{"compound": "aqueous species Cd(C3H2O4)(OH)(H2O)3⁻", "system": "distorted trigonal bipyramidal, singlet, ligand bound by 1 carboxyl O; ligand, in any protonation state: malonate", "method": "ωB97M-V/SMD//B3LYP-D4 with no outer waters", "Wiberg bond order from Cd to the ligand's carboxyl O": 0.12, "Wiberg bond order from Cd to hydroxide": 0.29, "lowest Wiberg bond order from Cd to water": 0.08, "highest Wiberg bond order from Cd to water": 0.10}